With DFT-PBEsol, we obtain for randomly placed Mo atoms on Cu sites in cubic copper (Cu) (space group Fm3̄m, cubic) (concentration of 2.9 per 100 lattice sites, magnetic moments initialized parallel) (remark: relaxed without spin) a rough proportion of the projected density of states (PDOS) at the Fermi energy due to copper of 82 % and a rough proportion of the projected density of states (PDOS) at the Fermi energy due to molybdenum of 18 %. With r²SCAN on PBEsol geometries, we obtain for randomly placed Sb atoms on Si sites in cubic cobalt disilicide (CoSi₂) (space group Fm3̄m, cubic) (defect-to-lattice-site ratio 12.1:100, corresponding to 18% of the silicon positions) a rough proportion of the projected density of states (PDOS) at the Fermi energy due to cobalt of 73 %, a rough proportion of the projected density of states (PDOS) at the Fermi energy due to silicon of 20 % and a rough proportion of the projected density of states (PDOS) at the Fermi energy due to antimony of 7 %. Calculations on antisite disorder in trigonal Al₃Cu₂ (space group P3̄m1, trigonal) (S_LRO = 0.75, versus 1 for the ordered crystal and 0 for random site occupancy) with r²SCAN on PBEsol geometries (remark: a cell changed shape, which a film might not allow) yield a rough proportion of the projected density of states (PDOS) at the Fermi energy due to aluminum of 38 % and a rough proportion of the projected density of states (PDOS) at the Fermi energy due to copper of 62 %. Calculations on randomly placed N atoms on Rh sites in RhSi (space group Pnma) (6.0 per 100 lattice sites, or 12% of the Rh sites) with r²SCAN on PBEsol geometries (remark: many defects may have changed form on relaxing) yield a rough proportion of the projected density of states (PDOS) at the Fermi energy due to silicon of 12 %, a rough proportion of the projected density of states (PDOS) at the Fermi energy due to rhodium of 86 % and a rough proportion of the projected density of states (PDOS) at the Fermi energy due to nitrogen of 2 %. Calculations on randomly placed F atoms on N sites in cubic titanium(III) nitride (TiN) (space group Fm3̄m, cubic) (defect-to-lattice-site ratio 12.0:100, corresponding to 24% of the nitrogen positions) with r²SCAN on PBEsol geometries yield a rough proportion of the projected density of states (PDOS) at the Fermi energy due to titanium of 93 %, a rough proportion of the projected density of states (PDOS) at the Fermi energy due to nitrogen of 5 % and a rough proportion of the projected density of states (PDOS) at the Fermi energy due to fluorine of 2 %. Calculations on randomly placed Hf atoms on Sc sites in cubic scandium trialuminide (Al₃Sc) (space group Pm3̄m, cubic) (defect-to-lattice-site ratio 12.0:100, corresponding to 48% of the scandium positions) with r²SCAN on PBEsol geometries yield a rough proportion of the projected density of states (PDOS) at the Fermi energy due to scandium of 34 %, a rough proportion of the projected density of states (PDOS) at the Fermi energy due to aluminum of 32 % and a rough proportion of the projected density of states (PDOS) at the Fermi energy due to hafnium of 33 %. With r²SCAN on PBEsol geometries, we obtain for randomly placed S atoms on Si sites in orthorhombic nickel monosilicide (NiSi) (space group Pnma, orthorhombic) (defect-to-lattice-site ratio 12.0:100, corresponding to 24% of the silicon positions) a rough proportion of the projected density of states (PDOS) at the Fermi energy due to nickel of 79 %, a rough proportion of the projected density of states (PDOS) at the Fermi energy due to silicon of 13 % and a rough proportion of the projected density of states (PDOS) at the Fermi energy due to sulfur of 9 %. With r²SCAN on PBEsol geometries, we obtain for randomly placed Mg atoms on Al sites in cubic nickel monoaluminide (NiAl) (space group Pm3̄m, cubic) (defect-to-lattice-site ratio 6.1:100, corresponding to 12% of the aluminum positions) a rough proportion of the projected density of states (PDOS) at the Fermi energy due to nickel of 92 %, a rough proportion of the projected density of states (PDOS) at the Fermi energy due to aluminum of 7 % and a rough proportion of the projected density of states (PDOS) at the Fermi energy due to magnesium of 1 %. Calculations on randomly placed Si vacancies in orthorhombic dinickel silicide (Ni₂Si) (space group Pnma, orthorhombic) (36% of Si sites or 12.0 defects per 100 total sites, initial magnetic moments parallel) with DFT-PBEsol (remark: the lattice partly rebuilt itself on relaxing; not fully relaxed) yield a rough proportion of the projected density of states (PDOS) at the Fermi energy due to silicon of 3 % and a rough proportion of the projected density of states (PDOS) at the Fermi energy due to nickel of 97 %. Calculations on randomly placed Y vacancies in hexagonal YAl₃ (space group P6₃/mmc, hexagonal) (defect-to-lattice-site ratio 6.2:100, corresponding to 25% of the yttrium positions) with r²SCAN on PBEsol geometries (remark: a cell changed shape, which a film might not allow) yield a rough proportion of the projected density of states (PDOS) at the Fermi energy due to yttrium of 53 % and a rough proportion of the projected density of states (PDOS) at the Fermi energy due to aluminum of 47 %. Calculations on randomly placed Ag atoms on Ir sites in Ir (space group Fm-3m) (12.0 per 100 lattice sites) with r²SCAN on PBEsol geometries yield a rough proportion of the projected density of states (PDOS) at the Fermi energy due to iridium of 95 % and a rough proportion of the projected density of states (PDOS) at the Fermi energy due to silver of 5 %. With r²SCAN on PBEsol geometries, we obtain for randomly placed interstitial C atoms in tetragonal titanium trialuminide (Al₃Ti) (space group I4/mmm, tetragonal) (6.2 point defects per 100 sites of the D0₂₂ lattice) a rough proportion of the projected density of states (PDOS) at the Fermi energy due to titanium of 88 %, a rough proportion of the projected density of states (PDOS) at the Fermi energy due to aluminum of 11 % and a rough proportion of the projected density of states (PDOS) at the Fermi energy due to carbon of 1 %. With r²SCAN on PBEsol geometries, we obtain for randomly placed F atoms on N sites in trigonal tantalum heminitride (Ta₂N) (space group P3̄m1, trigonal) (defect-to-lattice-site ratio 3.0:100, corresponding to 9% of the nitrogen positions) (remark: many defects may have changed form on relaxing) a rough proportion of the projected density of states (PDOS) at the Fermi energy due to tantalum of 95 %, a rough proportion of the projected density of states (PDOS) at the Fermi energy due to nitrogen of 4 % and a rough proportion of the projected density of states (PDOS) at the Fermi energy due to fluorine of 1 %. Calculations on Ru₃₅Nb₆₅ (amorphous) (melted and then quenched) with r²SCAN on PBEsol geometries (remark: not fully relaxed; a learned potential made the glass) yield an approx. PDOS_Ru(E_F)/ΣPDOS(E_F) of 36 % and an approx. PDOS_Nb(E_F)/ΣPDOS(E_F) of 64 %. Calculations on randomly placed Ir atoms on Ru sites in hexagonal elemental ruthenium (Ru) (space group P6₃/mmc, hexagonal) (N_defects/N_sites = 25.0/100) with r²SCAN on PBEsol geometries yield a rough proportion of the projected density of states (PDOS) at the Fermi energy due to ruthenium of 78 % and a rough proportion of the projected density of states (PDOS) at the Fermi energy due to iridium of 22 %.